Simulation summary

Formula  Case  Theory  Remark  Result
amorphous Ga2O3  Ga atom (bonded to 5 O; 2.49 Å from the defect) at interstitial H (charge +1; as a hydroxyl; nearest metals Ga at 2.4 Å, Ga at 2.5 Å, Ga at 2.6 Å, Ga at 2.7 Å and Ga at 3.2 Å)  r2SCAN  such values missed their lab check; a learned potential made the glass; the sign means little, as η is near 1  ⁷¹Ga QCC (C_Q) -16.2 MHz; electric field gradient asymmetry parameter 0.99
InGaZnO4 (amorphous)  Ga atom (bonded to 4 O; 2.91 Å from the defect) at interstitial H (charge -1; as H on metal; nearest metals Zn at 1.7 Å, In at 1.8 Å, Zn at 2.8 Å, In at 2.8 Å and Ga at 2.9 Å)  LAK on r2SCAN geometries  such values missed their lab check; a learned potential made the glass; usually not the lowest form at this charge  ⁷¹Ga QCC (C_Q) 12.7 MHz